Simulation summary

According to PBEsol + Boltzmann transport with a constant mean free path, BaIr2In9 in P6/mmm (r2SCAN structure) (remark: the same calculation in r2SCAN missed its lab check) has a 295 K ordinary Hall coeff. (low field, B along a, − for electrons, + for holes) of 14.1 ×10⁻¹⁰ m³/C, a low-field ordinary RH (295 K, H ∥ c) of 2.80 ×10⁻¹⁰ m³/C and an ordinary Hall coefficient R0 in the weak-field limit at 295 K, averaged over directions (negative for electron-like carriers) of 10.3 ×10⁻¹⁰ m³/C.

At the r²SCAN + Boltzmann transport with a constant mean free path level, CsCl-type MgRh in No. 221 (r2SCAN-relaxed structure) (remark: this method missed its lab check) shows an ordinary RH at 295 K (low-field limit, negative if electron-like) of 0.940 ×10⁻¹⁰ m³/C.

According to LAK + Boltzmann transport with a constant relaxation time, CaBe2Ge2-type SrPd₂Sb₂ (r2SCAN-relaxed structure) (remark: the same calculation in r2SCAN missed its lab check on Hall coefficients for a constant mean free path; so anisotropic that a polycrystal's value can lie far from the mean) has a 295 K ordinary Hall coeff. (low field, B along a, − for electrons, + for holes) of 2.65 ×10⁻¹⁰ m³/C, a low-field ordinary RH (295 K, H ∥ c) of -1.88 ×10⁻¹⁰ m³/C and an ordinary Hall coefficient R0 in the weak-field limit at 295 K, averaged over directions (negative for electron-like carriers) of 1.14 ×10⁻¹⁰ m³/C.

At the r²SCAN + Boltzmann transport with a constant relaxation time level, As2 Cu4 Sr1 in No. 166 (r2SCAN-relaxed structure) (remark: this method missed its lab check on Hall coefficients for a constant mean free path) shows a 295 K ordinary Hall coeff. (low field, B along a, − for electrons, + for holes) of -9.15 ×10⁻¹⁰ m³/C, a low-field ordinary RH (295 K, H ∥ c) of 12.8 ×10⁻¹⁰ m³/C and an ordinary Hall coefficient R0 in the weak-field limit at 295 K, averaged over directions (negative for electron-like carriers) of -1.85 ×10⁻¹⁰ m³/C.

At the LAK + Boltzmann transport with a constant relaxation time level, Cu1 Lu1 Si1 in No. 194 (r2SCAN-relaxed structure) (remark: the same calculation in r2SCAN missed its lab check on Hall coefficients for a constant mean free path; the mean Hall coefficient's sign depends on the scattering that is assumed) shows a 295 K ordinary Hall coeff. (low field, B along a, − for electrons, + for holes) of 14.6 ×10⁻¹⁰ m³/C, a low-field ordinary RH (295 K, H ∥ c) of 11.8 ×10⁻¹⁰ m³/C and an ordinary Hall coefficient R0 in the weak-field limit at 295 K, averaged over directions (negative for electron-like carriers) of 13.7 ×10⁻¹⁰ m³/C.

According to PBEsol + Boltzmann transport with a constant mean free path, ReGa3 in P42/mnm (r2SCAN structure) (remark: the same calculation in r2SCAN missed its lab check) has a 295 K ordinary Hall coeff. (low field, B along a, − for electrons, + for holes) of 5.30 ×10⁻¹⁰ m³/C, a low-field ordinary RH (295 K, H ∥ c) of -20.9 ×10⁻¹⁰ m³/C and an ordinary Hall coefficient R0 in the weak-field limit at 295 K, averaged over directions (negative for electron-like carriers) of -3.43 ×10⁻¹⁰ m³/C.

According to r²SCAN+SOC + Boltzmann transport with a constant mean free path, MnP-type palladium monogermanide in No. 62 (after r2SCAN structural relaxation, unit cell with b < a < c) (remark: the same calculation in r2SCAN missed its lab check; a component's sign depends on the scattering that is assumed) has a 295 K ordinary Hall coeff. (low field, B along a, − for electrons, + for holes) of -0.409 ×10⁻¹⁰ m³/C, an ordinary low-field Hall coefficient RH for B ∥ b at 295 K (negative for electrons) of -3.10 ×10⁻¹⁰ m³/C, a low-field ordinary RH (295 K, H ∥ c) of -0.033 ×10⁻¹⁰ m³/C and an ordinary Hall coefficient R0 in the weak-field limit at 295 K, averaged over directions (negative for electron-like carriers) of -1.18 ×10⁻¹⁰ m³/C.

At the r²SCAN + Boltzmann transport with a constant mean free path level, B2 Mo3 in No. 127 (r2SCAN-relaxed structure) (remark: this method missed its lab check) shows a 295 K ordinary Hall coeff. (low field, B along a, − for electrons, + for holes) of -1.25 ×10⁻¹⁰ m³/C, a low-field ordinary RH (295 K, H ∥ c) of -0.965 ×10⁻¹⁰ m³/C and an ordinary Hall coefficient R0 in the weak-field limit at 295 K, averaged over directions (negative for electron-like carriers) of -1.15 ×10⁻¹⁰ m³/C.

At the HSE06 + Boltzmann transport with a constant mean free path level, Ca1 Ni4 Sn2 in No. 140 (r2SCAN-relaxed structure) (remark: the same calculation in r2SCAN missed its lab check; so anisotropic that a polycrystal's value can lie far from the mean) shows a 295 K ordinary Hall coeff. (low field, B along a, − for electrons, + for holes) of -1.91 ×10⁻¹⁰ m³/C, a low-field ordinary RH (295 K, H ∥ c) of -3.96 ×10⁻¹⁰ m³/C and an ordinary Hall coefficient R0 in the weak-field limit at 295 K, averaged over directions (negative for electron-like carriers) of -2.59 ×10⁻¹⁰ m³/C.

According to PBEsol + Boltzmann transport with a constant mean free path, Zr3Rh5 in Cmcm (r2SCAN structure, axes b < c < a) (remark: the same calculation in r2SCAN missed its lab check; a component's sign depends on the scattering that is assumed) has a 295 K ordinary Hall coeff. (low field, B along a, − for electrons, + for holes) of 0.401 ×10⁻¹⁰ m³/C, an ordinary low-field Hall coefficient RH for B ∥ b at 295 K (negative for electrons) of 0.881 ×10⁻¹⁰ m³/C, a low-field ordinary RH (295 K, H ∥ c) of 0.104 ×10⁻¹⁰ m³/C and an ordinary Hall coefficient R0 in the weak-field limit at 295 K, averaged over directions (negative for electron-like carriers) of 0.462 ×10⁻¹⁰ m³/C.

At the HSE06 + Boltzmann transport with a constant mean free path level, La3Pd5Si in Imma (r2SCAN structure, axes a < c < b) (remark: the same calculation in r2SCAN missed its lab check) shows a 295 K ordinary Hall coeff. (low field, B along a, − for electrons, + for holes) of -6.49 ×10⁻¹⁰ m³/C, an ordinary low-field Hall coefficient RH for B ∥ b at 295 K (negative for electrons) of -6.96 ×10⁻¹⁰ m³/C, a low-field ordinary RH (295 K, H ∥ c) of -4.31 ×10⁻¹⁰ m³/C and an ordinary Hall coefficient R0 in the weak-field limit at 295 K, averaged over directions (negative for electron-like carriers) of -5.92 ×10⁻¹⁰ m³/C.

At the LAK + Boltzmann transport with a constant mean free path level, Y2Ni2In in P4/mbm (r2SCAN structure) (remark: the same calculation in r2SCAN missed its lab check; a component's sign depends on the scattering that is assumed) shows a 295 K ordinary Hall coeff. (low field, B along a, − for electrons, + for holes) of 0.651 ×10⁻¹⁰ m³/C, a low-field ordinary RH (295 K, H ∥ c) of -2.78 ×10⁻¹⁰ m³/C and an ordinary Hall coefficient R0 in the weak-field limit at 295 K, averaged over directions (negative for electron-like carriers) of -0.492 ×10⁻¹⁰ m³/C.

According to r²SCAN + Boltzmann transport with a constant relaxation time, antiperovskite Sc₃InN (r2SCAN-relaxed structure) (remark: this method missed its lab check on Hall coefficients for a constant mean free path) has an ordinary RH at 295 K (low-field limit, negative if electron-like) of -4.25 ×10⁻¹⁰ m³/C.

At the PBEsol + Boltzmann transport with a constant mean free path level, NiAs-type palladium monotelluride (r2SCAN-relaxed structure) (remark: the same calculation in r2SCAN missed its lab check; the mean Hall coefficient's sign depends on the scattering that is assumed) shows a 295 K ordinary Hall coeff. (low field, B along a, − for electrons, + for holes) of 0.052 ×10⁻¹⁰ m³/C, a low-field ordinary RH (295 K, H ∥ c) of -2.72 ×10⁻¹⁰ m³/C and an ordinary Hall coefficient R0 in the weak-field limit at 295 K, averaged over directions (negative for electron-like carriers) of -0.872 ×10⁻¹⁰ m³/C.

At the r²SCAN+SOC + Boltzmann transport with a constant mean free path level, Cu2 In1 La2 in No. 127 (r2SCAN-relaxed structure) (remark: the same calculation in r2SCAN missed its lab check; the mean Hall coefficient's sign depends on the scattering that is assumed) shows a 295 K ordinary Hall coeff. (low field, B along a, − for electrons, + for holes) of 0.507 ×10⁻¹⁰ m³/C, a low-field ordinary RH (295 K, H ∥ c) of 2.83 ×10⁻¹⁰ m³/C and an ordinary Hall coefficient R0 in the weak-field limit at 295 K, averaged over directions (negative for electron-like carriers) of 1.28 ×10⁻¹⁰ m³/C.

According to r²SCAN + Boltzmann transport with a constant mean free path, Cu1 Sb3 Zr5 in No. 193 (r2SCAN-relaxed structure) (remark: this method missed its lab check; so anisotropic that a polycrystal's value can lie far from the mean) has a 295 K ordinary Hall coeff. (low field, B along a, − for electrons, + for holes) of 3.73 ×10⁻¹⁰ m³/C, a low-field ordinary RH (295 K, H ∥ c) of -21.3 ×10⁻¹⁰ m³/C and an ordinary Hall coefficient R0 in the weak-field limit at 295 K, averaged over directions (negative for electron-like carriers) of -4.61 ×10⁻¹⁰ m³/C.

At the LAK + Boltzmann transport with a constant relaxation time level, Ni3Ti-type TiPd₃ (r2SCAN-relaxed structure) (remark: the same calculation in r2SCAN missed its lab check on Hall coefficients for a constant mean free path) shows a 295 K ordinary Hall coeff. (low field, B along a, − for electrons, + for holes) of 20.3 ×10⁻¹⁰ m³/C, a low-field ordinary RH (295 K, H ∥ c) of 34.4 ×10⁻¹⁰ m³/C and an ordinary Hall coefficient R0 in the weak-field limit at 295 K, averaged over directions (negative for electron-like carriers) of 25.0 ×10⁻¹⁰ m³/C.

According to PBEsol + Boltzmann transport with a constant relaxation time, K1 Pb2 in No. 194 (r2SCAN-relaxed structure) (remark: the same calculation in r2SCAN missed its lab check on Hall coefficients for a constant mean free path) has a 295 K ordinary Hall coeff. (low field, B along a, − for electrons, + for holes) of -3.74 ×10⁻¹⁰ m³/C, a low-field ordinary RH (295 K, H ∥ c) of 0.976 ×10⁻¹⁰ m³/C and an ordinary Hall coefficient R0 in the weak-field limit at 295 K, averaged over directions (negative for electron-like carriers) of -2.17 ×10⁻¹⁰ m³/C.

At the r²SCAN+SOC + Boltzmann transport with a constant mean free path level, yttrium dodecaboride in No. 225 (r2SCAN-relaxed structure) (remark: the same calculation in r2SCAN missed its lab check) shows an ordinary RH at 295 K (low-field limit, negative if electron-like) of -4.75 ×10⁻¹⁰ m³/C.

According to LAK + Boltzmann transport with a constant relaxation time, Ni3 Si4 Zr2 in No. 64 (r2SCAN-optimized geometry with lattice parameters a < c < b) (remark: the same calculation in r2SCAN missed its lab check on Hall coefficients for a constant mean free path; a component's sign depends on the scattering that is assumed; so anisotropic that a polycrystal's value can lie far from the mean) has a 295 K ordinary Hall coeff. (low field, B along a, − for electrons, + for holes) of 15.8 ×10⁻¹⁰ m³/C, an ordinary low-field Hall coefficient RH for B ∥ b at 295 K (negative for electrons) of 3.58 ×10⁻¹⁰ m³/C, a low-field ordinary RH (295 K, H ∥ c) of 1.32 ×10⁻¹⁰ m³/C and an ordinary Hall coefficient R0 in the weak-field limit at 295 K, averaged over directions (negative for electron-like carriers) of 6.90 ×10⁻¹⁰ m³/C.

According to PBEsol + Boltzmann transport with a constant relaxation time, Ge1 Pt3 in No. 140 (r2SCAN-relaxed structure) (remark: the same calculation in r2SCAN missed its lab check on Hall coefficients for a constant mean free path; the lattice has imaginary phonons at 295 K in one or more functionals) has a 295 K ordinary Hall coeff. (low field, B along a, − for electrons, + for holes) of 4.62 ×10⁻¹⁰ m³/C, a low-field ordinary RH (295 K, H ∥ c) of -25.3 ×10⁻¹⁰ m³/C and an ordinary Hall coefficient R0 in the weak-field limit at 295 K, averaged over directions (negative for electron-like carriers) of -5.35 ×10⁻¹⁰ m³/C.

At the HSE06 + Boltzmann transport with a constant relaxation time level, B2 MgPd (r2SCAN-relaxed structure) (remark: the same calculation in r2SCAN missed its lab check on Hall coefficients for a constant mean free path; the lattice has imaginary phonons at 295 K in one or more functionals) shows an ordinary RH at 295 K (low-field limit, negative if electron-like) of -0.198 ×10⁻¹⁰ m³/C.

According to HSE06 + Boltzmann transport with a constant relaxation time, C14 WBe₂ (r2SCAN-relaxed structure) (remark: the same calculation in r2SCAN missed its lab check on Hall coefficients for a constant mean free path; the mean Hall coefficient's sign depends on the scattering that is assumed) has a 295 K ordinary Hall coeff. (low field, B along a, − for electrons, + for holes) of 1.28 ×10⁻¹⁰ m³/C, a low-field ordinary RH (295 K, H ∥ c) of 0.938 ×10⁻¹⁰ m³/C and an ordinary Hall coefficient R0 in the weak-field limit at 295 K, averaged over directions (negative for electron-like carriers) of 1.17 ×10⁻¹⁰ m³/C.

According to r²SCAN+SOC + Boltzmann transport with a constant mean free path, CaPdIn in Pnma (r2SCAN structure, axes b < a < c) (remark: the same calculation in r2SCAN missed its lab check; a component's sign depends on the scattering that is assumed; so anisotropic that a polycrystal's value can lie far from the mean) has a 295 K ordinary Hall coeff. (low field, B along a, − for electrons, + for holes) of 3.71 ×10⁻¹⁰ m³/C, an ordinary low-field Hall coefficient RH for B ∥ b at 295 K (negative for electrons) of -0.156 ×10⁻¹⁰ m³/C, a low-field ordinary RH (295 K, H ∥ c) of 2.59 ×10⁻¹⁰ m³/C and an ordinary Hall coefficient R0 in the weak-field limit at 295 K, averaged over directions (negative for electron-like carriers) of 2.05 ×10⁻¹⁰ m³/C.